First-principles data

Al7BN8 (Cm, monoclinic), Ce-on-Al substitution (CeAl), chemically ordered alloy, 4b site, 4 N neighbors, mean bond length 1.90 Å by DFT-HSE06 -> nearest-neighbor Ce-N distance (charge state -1) 2.23 angstrom, Δr(Ce) from the lattice site, q = -1 0.27 angstrom, nearest-neighbor Ce-N distance (charge state -2) 2.25 angstrom, Δr(Ce) from the lattice site, q = -2 0.27 angstrom